Simulation summary

Q: What does RPBE//rev-vdW-DF2 give for the step with initial state CO* and final state C* + O* on W (110)?
A: The energy barrier for the surface reaction from the adsorbed initial state is 0.83 eV and the E_TS − E(gas-phase reactant) is -0.69 eV.

Task: estimate the r2SCAN+rVV10 result for the reaction GeCl4(g) → GeCl3* + Cl* (dissociative adsorption) at neighbouring atoms of two dimers in one row (bare Ge and bare Ge) on otherwise H-terminated Si(001)-(2×1) (surface supercell of 2.36 nm²) (remark: not checked against measurements).
Answer: adsorption energy of the reactant before it reacts (negative values mean binding) -0.37 eV and E(product) − E(separated reactants) -2.67 eV

Task: estimate the a mean-field microkinetic model on r2SCAN+rVV10//rev-vdW-DF2 (worse than guessing on published processes) result for thermal ALD of RuAl on Al-terminated RuAl(100) from Ru(Me-amd)2(CO)2, then Al(CH3)3, then H2 (doses: 10 Pa for 2 s then 100 Pa for 10 s then 100 Pa for 10 s, with 5 s purges, Me-amd: N,N'-dimethylacetamidinate) (remark: this model missed its lab check; depends on steps whose barriers are unknown; growth from the precursor alone may be false; the precursor already loosens a ligand as it lands; the model has no sink for the precursor's carbon, so any that stays limits growth; the cycles deposit an excess of the co-reactant's metal, off the film's composition, with solid C favoured; the co-reactant alone keeps depositing its own metal).
Answer: net areal density of Al atoms added per cycle at 400 °C 67 atoms/nm² and net areal density of Ru atoms added per cycle at 400 °C 0.25 atoms/nm²

Task: estimate the r2SCAN+rVV10//rev-vdW-DF2 result for CH3CCHC(C)O(ads) → CH3CCHCC(ads) + O(ads) on the Mo(321) surface (remark: the same calculation in rev-vdW-DF2 missed its lab check).
Answer: energy barrier for the surface reaction from the adsorbed initial state 0.66 eV

Task: estimate the optB88-vdW//rev-vdW-DF2 result for RhO(CH2CHCHCH2)/Rh(211) (remark: the same calculation in rev-vdW-DF2 missed its lab check).
Answer: ΔE_f [Rh(s), CH4(g), H2O(g), H2(g) reference] 2.66 eV

Q: What does r²SCAN give for an In atom (bonded to 4 O; to 5 O without the defect; 3.95 Å from the defect) at interstitial H (charge -1; as H on metal; nearest metals Zn at 1.6 Å, In at 2.1 Å, Zn at 2.5 Å, Ga at 2.5 Å and Zn at 3.2 Å) in amorphous mixed oxide of indium, gallium and zinc in the atomic proportions 2:1:2 (remark: such values missed their lab check, which had only other elements; a learned potential made the glass; usually not the lowest form at this charge; includes a lasting rearrangement of the glass)?
A: The ¹¹⁵In quadrupolar coupling constant C_Q is 263 MHz and the asymmetry η_Q of the quadrupole coupling tensor is 0.41.

Q: What does ωB97X-D3(BJ) give for gaseous TaO(NH2)3⁺ (doublet, cation of: triamidooxotantalum)?
A: The Hirshfeld atomic charge of Ta is 0.89 e, the Hirshfeld atomic charge of O is -0.34 e, the minimum Hirshfeld charge of any NH2 ligand is 0.03 e, the highest Hirshfeld charge on an NH2 ligand is 0.39 e, the Hirshfeld atomic spin population of tantalum is -0.04 and the Hirshfeld atomic spin population of oxygen is 0.00.

Q: What does HSE06 on r2SCAN geometries give for Te-doped InP (F-43m, 6.1×10²⁰ cm⁻³, 3.12% of P sites substituted) (neutral dopants in a periodic supercell, lattice constants fixed at the undoped r2SCAN+rVV10 values, without SOC) (remark: this method missed its lab check; the sampled k-points may miss some valleys)?
A: The height of the Fermi level above the valence band top is 2.364 eV, the doping-induced increase in optical bandgap is 1.075 eV, the electron optical mass is 0.266 m_0 and the intraband plasma frequency is 1.78 eV.

Task: estimate the scalar-relativistic r2SCAN result for the Tc + Hg system (two neutral atoms in free space) (for the lowest-energy unrestricted determinant found).
Answer: difference between the numbers of majority- and minority-spin electrons at 1.6 Å 3, difference between the numbers of majority- and minority-spin electrons at 1.8 Å 3, difference between the numbers of majority- and minority-spin electrons at 2 Å 5, difference between the numbers of majority- and minority-spin electrons at 2.2 Å 5, difference between the numbers of majority- and minority-spin electrons at 2.4 Å 5 and difference between the numbers of majority- and minority-spin electrons at 2.6 Å 5

Task: estimate the harmonic transition-state theory on r2SCAN+rVV10//rev-vdW-DF2 result for the decomposition of surface-bound N2H4 to surface-bound NH2NH and H on Ir(111) with 13.6 coadsorbed F atoms per nm² (A = 1.03 nm²) (remark: the same calculation in rev-vdW-DF2 missed its lab check on clean surfaces' barriers).
Answer: log10 k_f(200 °C) in s⁻¹ -11.3, log10 k_f(300 °C) in s⁻¹ -7.0, log10 k_f(400 °C) in s⁻¹ -3.9 and log10 k_b (s⁻¹ per site, unit coverages) at 300 °C 2.6

Task: estimate the PBE0-D3(BJ)//ωB97X-D3(BJ) result for the gas-phase dissociative ionization e⁻ + Mo(iPrCp)2H → Mo(iPrCp)H⁺ + iPrCp + 2 e⁻ (remark: not checked against measurements; a ground state's spin is unsure).
Answer: thermochemical threshold E_th(0 K) 10.93 eV

Q: What does dielectric-dependent range-separated hybrid r2SCAN give for Sb substituting for Sn in free-standing monolayer 1T-SnSe2?
A: The most positive thermodynamically stable charge is 1 e and the minimum stable defect charge q_min is -1 e.

Q: What does r2SCAN+rVV10 give for tricarbonyl(trimethylenemethane)ruthenium adsorbed on a full inhibitor layer of acetic acid (bound by AcOH + NH2* → C2H3O2* + NH3; 4.3 per nm²) on a-Si3N4 with 4.3 NH2/nm² and 4.3 NH/nm² (supercell area of 1.16 nm²) (remark: one patch of a glass that a learned potential made; the slab has a lower form)?
A: The closest H···O contact, H of the molecule to O of an inhibitor is 2.38 angstrom, the elevation of the precursor's Ru above the highest non-hydrogen atom of the undisturbed layer is 1.6 angstrom and the net Bader charge on the adsorbed molecule is 0.00 e.

Q: What does LAK on r2SCAN geometries give for a Ga atom (bonded to 4 O; to 5 O without the defect; 2.38 Å from the defect) at interstitial H (charge +1; as a hydroxyl; nearest metals Ga at 2.4 Å, In at 2.7 Å, In at 2.8 Å, Ga at 3.1 Å and Ga at 3.3 Å) in amorphous indium-gallium oxide (1:1 In:Ga) (remark: such values missed their lab check; a learned potential made the glass)?
A: The ⁷¹Ga QCC (C_Q) is -15.2 MHz.

Task: estimate the PBE0-D3(BJ)//ωB97X-D3(BJ) result for the gas-phase dissociative ionization e⁻ + Si(NMe2)2(OEt) → Si(NMe2)2 + OEt⁺ (rearranged) + 2 e⁻ (remark: not checked against measurements).
Answer: thermochemical threshold E_th(0 K) 9.25 eV

Q: What does LAK on r2SCAN geometries give for an In atom (neighbours O at 2.08, 2.19, 2.21, 2.22 and 2.42 Å; nearest metal Zn at 2.95 Å; 2.14 Å from the defect) with the most spin in its sphere at an O vacancy (charge +1; the missing O was bonded to 1 In and 3 Zn; nearest metals Zn at 1.9 Å, Zn at 2.1 Å, In at 2.1 Å, Zn at 2.5 Å and Ga at 3.3 Å) in amorphous InGaZnO4 (remark: not checked against measurements; a learned potential made the glass; it may ionize in a larger cell; the isotropic part lacks core polarization; this form is never the stable one in HSE06)?
A: The ¹¹⁵In isotropic hyperfine coupling constant is 2161 MHz, the weakest principal hyperfine coupling to the indium-115 nucleus is 2110 MHz, the second-strongest principal hyperfine coupling to the indium-115 nucleus is 2113 MHz and the principal hyperfine parameter A_ii of ¹¹⁵In (largest in magnitude) is 2260 MHz.

Task: estimate the r²SCAN result for an extra La atom in amorphous Ti37Al27C36 (relaxed from the largest voids, mean over sites) (remark: not checked against measurements; a learned potential made the glass).
Answer: formation energy in the La-rich limit (bulk La reference) 0.35 eV

Q: What does r2SCAN on r2SCAN+rVV10 geometries give for a C atom (in C8H21HfN2O; bonded to 3 H and C; one of 4 alike) of the adsorbed product of the step O-Hf(NEt2)3* + H2O → O-Hf(NEt2)2(OH)* + HNEt2 (earlier: Hf(NEt2)4 binds at O-H and loses NEt2 as HNEt2) on silanol-terminated SiO2 (α-cristobalite, (101) face) with 4.9 single ≡Si–OH sites per nm² (at a coverage of 0.61/nm²) (remark: the product may have lower forms)?
A: The ground-state Bader charge of C is 0.05 e, the Bader charge of C with the core hole (hole charge included) is -1.10 e, the Bader electron gain ΔN of the adsorbate in response to core ionization (overestimates the transferred charge) is 0.08 and the max–min spread in initial-state C 1s chemical shifts among like atoms is 0.49 eV.

Q: What does ωB97X-D3(BJ) give for gaseous Sn(OAc)2⁺ (doublet, cation of: bis(acetato)tin)?
A: The Hirshfeld atomic charge of Sn is 0.89 e, the Hirshfeld charge on each acetato ligand is 0.06 e, the Hirshfeld atomic spin population of tin is 0.62 and the Hirshfeld spin population on each acetato ligand is 0.19.

Q: What does PBEsol give for Au [No. 225] (under uniaxial tension along [100], all other stress components relaxed) (remark: past the first instability in r2SCAN)?
A: The true stress in tension at 25% strain is 15.7 GPa, the true stress in tension at 27.5% strain is 16.3 GPa, the true stress in tension at 30% strain is 16.7 GPa, the true stress in tension at 32.5% strain is 16.7 GPa, the true stress in tension at 35% strain is 16.4 GPa and the true stress in tension at 37.5% strain is 15.9 GPa.

Task: estimate the PBEsol ΔSCF on r2SCAN+rVV10 geometries result for a surface Ti atom (bonded to H and 8 Si, and to C and Al of the adsorbate; 0.1 Å above the adsorbate-free surface's top heavy atom) beside intact adsorbed AlEt3 on bare TiSi2 (001) substrate (C54 phase) (at a coverage of 0.64/nm²) (remark: its lab check passed, but had no case like this; the thin slab distorts; the surface is metastable, as it has a lower form).
Answer: E_B(Ti 2p3/2) − E_B(substrate Ti 2p3/2) 0.66 eV

Task: estimate the HSE06 result for Cu on Mg's site in MgO [Fm-3m] (charge -1).
Answer: isotropic on-site force constant of Cu 3.9 eV/Å²

Task: estimate the harmonic transition-state theory on rev-vdW-DF2 result for the reaction CH3CH2CH2CH3* → CH3CH2CH2CH2* + H* on Ru/Si-terminated CsCl-type RuSi(110) (remark: this method missed its lab check on barriers).
Answer: log10 k_f(200 °C) in s⁻¹ 2.1, log10 k_f(300 °C) in s⁻¹ 3.8, log10 k_f(400 °C) in s⁻¹ 5.0, log10 k_b (s⁻¹ per site, unit coverages) at 300 °C 8.1 and log10 of the reactive sticking probability at 300 °C -8.1

Task: estimate the RPBE result for threefold-coordinated Si atom bonded to two N and one O, close to the Si4O5N2/Si(001) interface (1.9 Å into the amorphous Si4O5N2 from interface 1, total charge 0, reaction: Si• + H2O → Si-OH + H) (remark: one path at one site in one model; an end point may not be fully relaxed; the path dips below its start; not checked against measurements).
Answer: relative energy of the initial state (zero: separated neutral dangling bond and H2O gas molecule) 0.14 eV

Q: What does ωB97M-V//PBE0-D3(BJ) give for the gas-phase reaction Ta(nPr)F4 → TaF4 + nPr?
A: The bond dissociation enthalpy at 298 K is 275.7 kJ mol⁻¹, the ΔG_rxn at 298 K and 1 bar is 220 kJ mol⁻¹, the ΔG_rxn at 500 K and 1 bar is 181 kJ mol⁻¹ and the ΔG_rxn at 700 K and 1 bar is 143 kJ mol⁻¹.

Task: estimate the ωB97M-V//ωB97X-D3(BJ) result for the gas-phase ion-pair formation e⁻ + CHClI2 → CHClI⁺ + I⁻ + e⁻ (remark: not checked against measurements).
Answer: thermochemical threshold E_th(0 K) 6.89 eV

Q: What does RPBE//r2SCAN+rVV10 give for the etch step *AlF + *F → AlF2(g) (the Al is an adatom, and takes F from the terrace) on F-covered Al(111) (0.9 F atoms per nm² on the terrace) (cell area 1.10 nm²) (remark: not checked against measurements; the saddle may be that of another motion)?
A: The barrier height measured from the initial state of the reaction path is 0.05 eV and the E_TS − E_products(ads) is 0.47 eV.

Q: What does PBEsol + defect scattering theory give for Ti on Si's site in NiSi [Pnma] (remark: not checked against measurements)?
A: The Δρ_0,avg/c in the dilute limit is 19.1 μΩ cm per at.%.

Q: What does rev-vdW-DF2 give for H2O on a ScSi(010) surface terminated by both Sc and Si atoms (indexed with c < a < b) (remark: this method missed its lab check)?
A: The adsorbate binding energy (negative = attractive) is -0.85 eV.

Q: What does r2SCAN+rVV10 give for a freestanding rutile-type GeO2 (P42/mnm) nanosheet with (100) faces and a thickness of 4 cation layers (nothing adsorbed on either face) (remark: this method missed its lab check)?
A: The percent change in the distance between cation planes 1 and 2 with respect to the bulk (counting inward from each surface and averaging the two) is 0.0 % and the percent change in the distance between cation planes 2 and 3 with respect to the bulk (counting inward from each surface and averaging the two) is 0.5 %.

Task: estimate the ωB97M-V//ωB97X-D3(BJ) result for the gas-phase dissociative electron attachment e⁻ + Ta(O)H(OiPr)2 → TaO(OiPr)2 + H⁻ (remark: not checked against measurements).
Answer: thermochemical threshold E_th(0 K) 2.74 eV

Q: What does scalar-relativistic PBE0 give for an isolated pair of neutral He and Ni atoms (lowest electronic state found, spin-unrestricted) (remark: unlike r2SCAN's)?
A: The difference between the numbers of majority- and minority-spin electrons at 1.5 Å is 0.00.